Computed values

formula & system & method & remark & result \\
\hline
β-Si$_3$N$_4$(10-10) (4.5 NH$_2$/nm², 4.5 NH/nm²) & surface N atom (bonded to 2 H and Si, and to Hf of the adsorbate; donating an H bond to N; level with the adsorbate-free surface's top heavy atom) beside the adsorbed product of the step N-H* + HfCl4 → N-HfCl3* + HCl, surface concentration Γ = 0.76 nm⁻² & HSE06 ΔSCF on r2SCAN+rVV10 geometries & its lab check passed, but had no case like this; the product may have lower forms & N 1s XPS peak position on a binding-energy scale zeroed at the adsorbate-free surface's vacuum level and calibrated with one measured line 403.14 eV; ΔE$_B$(N 1s) relative to the substrate line 1.73 eV \\
silanol-terminated SiO$_2$ (α-cristobalite, (101) face) with 4.9 single ≡Si–OH sites per nm² & N atom (in C4H12N2Si; bonded to 2 C and Si; N-C 1.38 to 1.46 Å, N-Si 1.74 Å) of the adsorbed product of the step O-SiH(NMe2)2* + H → O-SiH(NMe2)(NMeCH2)* + H2 (earlier: SiH(NMe2)3 binds at O-H and loses NMe2 as HNMe2), surface concentration Γ = 0.61 nm⁻² & r2SCAN ΔSCF on r2SCAN+rVV10 geometries & its lab check passed, but had no case like this; the product may have lower forms & N 1s XPS peak position on a binding-energy scale zeroed at the adsorbate-free surface's vacuum level and calibrated with one measured line 404.76 eV \\